Computed values

| Formula | System | Functional | Remark | ΔE_diss(0 K) [eV] |
|---|---|---|---|---|
| reaction TaHCl(g) → TaCl(g) + H(g) | - | PBE0-D3(BJ)//ωB97X-D3(BJ) | not checked against measurements; includes a large, rough spin-orbit shift; a ground state's spin is unsure | 3.01 |
| reaction NbOF3(g) → NbF3(g) + O(g) | - | B2GP-PLYP-D3(BJ)//ωB97X-D3(BJ) | not checked against measurements; a ground state's spin is unsure | 7.93 |
| bond breaking in a free SF molecule to give neutral S and F atoms | - | B2GP-PLYP-D3(BJ)//ωB97X-D3(BJ) | not checked against measurements | 3.53 |
| reaction OsOCl2(g) → OsOCl(g) + Cl(g) | - | r2SCAN-D4//ωB97X-D3(BJ) | not checked against measurements; includes a large, rough spin-orbit shift | 3.83 |
| gas-phase dissociation ZnF(acac) → Zn(acac) + F | acac: acetylacetonato | PBE0-D3(BJ)//ωB97X-D3(BJ) | not checked against measurements | 5.17 |
| gas-phase dissociation SnHMe3 → SnMe3 + H | - | r2SCAN-D4//ωB97X-D3(BJ) | not checked against measurements | 3.12 |
| the gas-phase dissociation CH2(SiMe3)2 → CH2SiMe3 + SiMe3 | parent molecule: bis(trimethylsilyl)methane | PBE0-D3(BJ)//ωB97X-D3(BJ) | not checked against measurements | 3.79 |
| reaction RuO2H2(g) → RuO2H(g) + H(g) | - | CCSD(T)//ωB97X-D3(BJ) | not checked against measurements; some of this molecule's thresholds have a large triples correction | 3.03 |
| the gas-phase dissociation PO2H → P(O)H + O | - | CCSD(T)//ωB97X-D3(BJ) | not checked against measurements | 5.75 |
| gas-phase dissociation Ti(OMe) → Ti + OCH3 | - | r2SCAN-D4//ωB97X-D3(BJ) | not checked against measurements; a ground state's spin is unsure | 4.53 |
| reaction POI(g) → PO(g) + I(g) | - | r2SCAN-D4//ωB97X-D3(BJ) | not checked against measurements | 2.47 |
| SnCl4(PH3) → SnCl4 + PH3 (gas phase) | - | ωB97M-V//ωB97X-D3(BJ) | not checked against measurements | 0.05 |
| reaction ClO2(g) → ClO(g) + O(g) | - | B2GP-PLYP-D3(BJ)//ωB97X-D3(BJ) | not checked against measurements | 2.48 |
| the gas-phase dissociation ZnEt2(NCMe) → ZnEt2 + MeCN | NCMe: acetonitrile | B2GP-PLYP-D3(BJ)//ωB97X-D3(BJ) | not checked against measurements | 0.23 |
| the gas-phase dissociation PH2(iPr) → PH2 + iPr | - | CCSD(T)//ωB97X-D3(BJ) | not checked against measurements | 2.84 |
| gas-phase dissociation La(iPr-fmd)2 → La(iPr-fmd) + iPr-fmd | iPr-fmd: N,N'-diisopropylformamidinato | PBE0-D3(BJ)//ωB97X-D3(BJ) | not checked against measurements; a ground state's spin is unsure | 4.78 |
| the gas-phase dissociation Ge(OMe) → Ge + OCH3 | - | r2SCAN-D4//ωB97X-D3(BJ) | not checked against measurements; an atom's spin-orbit lowering may be too small | 3.60 |
| reaction HfCl2(g) → HfCl(g) + Cl(g) | - | PBE0-D3(BJ)//ωB97X-D3(BJ) | not checked against measurements | 5.25 |
| gas-phase dissociation Cu(acac)(PH3) → Cu(PH3) + acac | acac: acetylacetonato | B2GP-PLYP-D3(BJ)//ωB97X-D3(BJ) | not checked against measurements | 4.54 |
| the gas-phase dissociation SbH2(NHMe) → SbH2 + NHMe | - | CCSD(T)//ωB97X-D3(BJ) | not checked against measurements | 2.33 |
| gas-phase dissociation InMe2(dmp) → InMe(dmp) + CH3 | dmp: 3-dimethylaminopropyl | PBE0-D3(BJ)//ωB97X-D3(BJ) | not checked against measurements | 2.71 |
| the gas-phase dissociation BBr2 → BBr + Br | - | r2SCAN-D4//ωB97X-D3(BJ) | not checked against measurements | 3.23 |
| reaction NbOBr3(g) → NbOBr2(g) + Br(g) | - | PBE0-D3(BJ)//ωB97X-D3(BJ) | not checked against measurements | 3.81 |
| gas-phase dissociation InMe2(SiCl3) → InMe2 + SiCl3 | - | r2SCAN-D4//ωB97X-D3(BJ) | not checked against measurements | 2.56 |